DFT results

| Compound | Symmetry | Method | Volume [Å³/atom] |
|---|---|---|---|
| Kr | P6$_3$/mmc | rVV10 | 42.1 |